MACE-MPA-0 (machine-learned potential) run on RhSiS in P21/c finished: elastic-constant Debye temperature TD = 371.1 K